Calculated properties

Within LDA, B1-phase GaN with Y occupying 25% of cation sites (zero stress, one Ga36Y12N48 special quasirandom structure (SQS)) (remark: not checked against measurements) is found to have a lattice parameter a of 4.420 Å.
Within r2SCAN, ferroelectric orthorhombic (Pca2_1) Hf0.5Zr0.5O2 with 6.25% uncompensated oxygen vacancies (per O site) (zero stress, one Hf16Zr16O60 special quasirandom structure (SQS)) (remark: not checked against measurements) is found to have a lattice parameter a of 5.259 Å, a lattice constant b of 5.054 Å and a c-axis lattice parameter of 5.038 Å.
Within r2SCAN+rVV10, the (11-20) 180° domain wall in wurtzite Al0.625Sc0.375N (armchair domain wall, single random-alloy snapshot (240 sites)) is found to have an a-axis lattice parameter (single domain) of 3.290 Å and a lattice parameter c of a single domain of 4.961 Å.
B1-phase GaN with Er occupying 25% of cation sites (zero stress, one Ga36Er12N48 special quasirandom structure (SQS)) was studied in r2SCAN+rVV10 (remark: not checked against measurements), where its lattice parameter a equals 4.442 Å.
h-BN-like Ga0.75Sc0.25N with 16.7% Gd substitution on the cation sublattice, layers constrained to be planar (zero stress, one Ga28Sc12Gd8N48 special quasirandom structure (SQS)) was studied in LDA (remark: not checked against measurements), where its lattice parameter a equals 3.507 Å and its c-axis lattice parameter equals 4.614 Å.
w-AlN:Sc with Sc at 33.3% of cation sites ((0001) film, biaxial strain ε = +3%, one quasi-random cation arrangement in an Al32Sc16N48 cell) was studied in r2SCAN+rVV10 (remark: not checked against measurements), where its lattice parameter a equals 3.359 Å and its c-axis lattice parameter equals 4.772 Å.
Within PBEsol, w-GaN:Dy with Dy at 16.7% of cation sites (zero stress, one Ga40Dy8N48 special quasirandom structure (SQS)) (remark: not checked against measurements) is found to have a lattice parameter a of 3.287 Å and a c-axis lattice parameter of 5.257 Å.
charge-compensated Ga/Sc co-doped polar orthorhombic ZrO2 (Pca2_1) with Ga on 3.12% and Sc on 3.12% of cation sites and vacancies on 1.56% of O sites (zero stress, one Zr30GaScO63 special quasirandom structure (SQS)) was studied in r2SCAN (remark: not checked against measurements), where its lattice parameter a equals 5.274 Å, its lattice constant b equals 5.066 Å and its c-axis lattice parameter equals 5.098 Å.
Y-doped wurtzite AlN with Y on 16.7% of cation sites, filling adjacent (0001) planes one after another (fully relaxed Al40Y8N48 supercell) was studied in r2SCAN+rVV10 (remark: not checked against measurements), where its lattice parameter a equals 3.205 Å and its c-axis lattice parameter equals 5.171 Å.
Si-substituted wurtzite Al0.75Sc0.25N (cation-site fraction 6.25%) with compensating cation vacancies (cation-site fraction 2.08%) ((0001) film, biaxial strain ε = +2%, one quasi-random cation arrangement in an Al32Sc12Si3N48 cell) was studied in PBEsol (remark: not checked against measurements), where its lattice parameter a equals 3.283 Å and its c-axis lattice parameter equals 4.868 Å.
rocksalt-structured AlN with 12.5% of its cation sites taken by B and 12.5% by Y (zero stress, one Al36B6Y6N48 special quasirandom structure (SQS)) was studied in PBEsol (remark: not checked against measurements), where its lattice parameter a equals 4.212 Å.
HfO2:Ti (Pca2₁, Ti on 12.5% of cation sites) ((111) film, biaxial strain ε = +2%, one quasi-random cation arrangement in a Hf28Ti4O64 cell) was studied in r2SCAN+rVV10 (remark: not checked against measurements), where its lattice parameter a equals 5.292 Å, its lattice constant b equals 5.008 Å and its c-axis lattice parameter equals 5.048 Å.
B1-phase Al0.67Sc0.33N with In occupying 12.5% of cation sites (zero stress, one Al26Sc16In6N48 special quasirandom structure (SQS)) was studied in r2SCAN+rVV10 (remark: not checked against measurements), where its lattice parameter a equals 4.297 Å.
Within PBEsol, w-GaN:Y with Y at 50% of cation sites (zero stress, one Ga24Y24N48 special quasirandom structure (SQS)) (remark: not checked against measurements) is found to have a lattice parameter a of 3.563 Å and a c-axis lattice parameter of 5.186 Å.
rocksalt-structured AlN with 25% of its cation sites taken by Mg and 12.5% by Ta (zero stress, one Al30Mg12Ta6N48 special quasirandom structure (SQS)) was studied in r2SCAN+rVV10 (remark: not checked against measurements), where its lattice parameter a equals 4.169 Å.
Within RPBE, AgCdSb [F-43m] (remark: without dispersion, so weakly bound layers or chains may lie too far apart) is found to have a lattice parameter a of 6.773 Å.